cubic GaInAgLa (#216), (110) face, 10.0 Å slab | r2SCAN+rVV10 | specific surface energy: 0.91 J/m^2
LiSbO3 (R-3c), (11-20) surface, 10.4 Å film | r2SCAN | IP: 7.70 eV
tetragonal Sn2Ru2Mg (#127) | HSE06 | density of states within about 0.2 eV of the Fermi energy: 0.299 states/eV per atom
Pt2Mo, (001)-cut slab, approximately 12 Å thick, with Au on the outermost Pt sites | r2SCAN | work function Φ: 5.23 eV